First-principles data

Crystal & Symmetry & Case & Method & Remark & Result \\
\hline
MgPtAl & Pnma & neutral Mg vacancy, 24-atom cell & r2SCAN+rVV10 & - & density of states within about 0.4 eV of the Fermi level 0.346 states/eV per atom \\
orthorhombic Ir2 S3 & Pbcn & (010) surface, film 9.0 angstroms in thickness & r²SCAN & - & ionization potential 5.4 eV \\
hexagonal Ge1 Hf1 Ir1 & P63mc & neutral Hf_Ge, 36 atoms per supercell, pure elements as reference & SevenNet-l3i5 (machine-learned potential) & - & formation energy 1.3 eV \\
wurtzite GaAs & - & W_Ga, substituted fraction x = 1/24 & r2SCAN+D3(BJ) & - & net spin moment of the cell 1 μB; largest spin moment on one atom 0.665 μB \\
rhombohedral Li1 Se2 Tb1 & R-3m & - & HSE06 & - & calculated band gap 2.1 eV \\
monoclinic Cu2SiS3 & - & - & LDA & doubtful: it includes the strain energy of another functional's geometry & formation energy -0.6 eV/atom \\
tetragonal Pd12 Ta1 Y3 & P4/mmm & neutral V_Pd (site 1 of 5), supercell size: 32 atoms & r²SCAN & - & density of states within about 0.4 eV of the Fermi level 0.222 states/eV per atom \\
monoclinic ordered Zr0.5Ti0.5AsTe0.25Se0.75 & C2 & - & GGA-PBEsol & - & calculated band gap 0.0 eV \\
Y2Pt9Ag & P4/mmm & neutral Y-on-Pt antisite (site 4 of 4), 24-atom cell, from the pure elements & GGA-PBEsol & - & formation energy -1.9 eV \\
monoclinic F6 Fe1 Y1 & C2/m & (100) surface, film 7.9 angstroms in thickness & SevenNet-0 (machine-learned potential) & - & surface energy 0.9 J/m2 \\
Mn2Fe3Pt2Ni3 & P4mm & (110) surface, 7.3 Å film & r²SCAN & not the ground state & work function 4.6 eV \\
Al3 Mn1 Ni2 & - & (110) slab, approximately 8 Å thick & GGA-PBEsol & - & lattice constant a 3.959 Å; lattice constant b 9.194 Å; mean distance to the nearest neighbour 2.444 Å; height between the outermost atoms 6.220 Å \\
Y2AgSn & P4/mmm & - & r2SCAN+rVV10 & - & density of states within about 0.4 eV of the Fermi level 0.712 states/eV per atom \\
trigonal Pt3 Sc2 Sn1 & P-3m1 & - & GGA-PBEsol & - & bulk modulus 151 GPa \\
Sc2ZrNiCu2Ga3 & Amm2 & - & LDA & doubtful: it includes the strain energy of another functional's geometry & formation energy -0.6 eV/atom \\
orthorhombic Ba2 Hg1 Sb2 & Cmc21 & (100) surface, film 9.7 angstroms in thickness & r²SCAN & - & ionization potential 3.8 eV \\
tetragonal Ga1 Pt2 Sb1 Ti2 & I-42d & - & TASK & - & hole mass (harmonic mean over directions) 0.711 m_e \\
tetragonal Cu2 Nb1 Zr3 & P4/mmm & W_Nb, substituted fraction x = 1/4 & r²SCAN & - & density of states within about 0.4 eV of the Fermi level 1.083 states/eV per atom \\
TaSe2 & P-6m2 & - & HSE06+D3(BJ) & - & density of states within about 0.4 eV of the Fermi level 0.542 states/eV per atom \\
trigonal Co1 O6 Sb2 & P-31m & - & GGA-PBEsol & not the ground state; without LO-TO splitting & highest zone-center phonon 623 cm-1 \\
monoclinic Ni1 Pt3 Ta1 & C2/c & - & SevenNet-0 (machine-learned potential) & without LO-TO splitting & highest zone-center phonon 189 cm-1 \\
cubic Cu1 S4 Zn3 & P-43m & - & HSE06 & - & formation energy -0.7 eV/atom \\
hexagonal Ni1 Si1 Zr1 & P63mc & (11-20) surface, film 6.0 angstroms in thickness & LDA & doubtful: the cells may differ in a second way, such as a distortion that only some of them made, so their differences needn't come from the stated change & work function 4.5 eV \\
rhombohedral C3 Nb2 Zr2 & R-3m & (11-20) surface, film 8.0 angstroms in thickness & HSE06 & doubtful: it includes the strain energy of another functional's geometry & surface energy 2.9 J/m2 \\
orthorhombic Na1 P2 S6 Sc1 & Fdd2 & Hf_Sc, substituted fraction x = 1/4 & r²SCAN & - & substitution energy 1.9 eV \\
monoclinic ordered Mg0.4Cd0.4Zn0.2Te & Cm & As_Te (site 1 of 5), substituted fraction x = 1/15 & GGA-PBEsol & - & substitution energy 1.7 eV \\
TiNi3Al6 & Amm2 & - & MEAM (force field) & - & volume 14 Å³/atom \\
cubic Cu1 Hf1 Ir1 Sc1 & F-43m & (110) surface, film 9.1 angstroms in thickness & r²SCAN & - & surface energy 1.6 J/m2 \\
tetragonal Al1 Cr4 V1 & P4/mmm & - & LDA & - & density of states within about 0.2 eV of the Fermi level 1.043 states/eV per atom; largest spin moment on one atom 0.000 μB \\
orthorhombic In2 Sn5 & Immm & (010) surface, film 11.2 angstroms in thickness & LDA & doubtful: it includes the strain energy of another functional's geometry & surface energy 0.5 J/m2 \\
tetragonal Pt5 Sc1 Zn4 & P4/mmm & (110) surface, film 4.1 angstroms in thickness & r²SCAN & - & mean distance to the nearest neighbour 2.667 Å; distance between the film's outermost nuclei 2.442 Å; shortest distance between two atoms 2.631 Å \\
triclinic Hf1 Pt2 S8 Sn1 & P1 & neutral S_Pt (site 2 of 2), supercell size: 24 atoms & HSE06+D3(BJ) & - & calculated widest gap near the Fermi level 1.478 eV; calculated gap between filled and empty levels 1.478 eV \\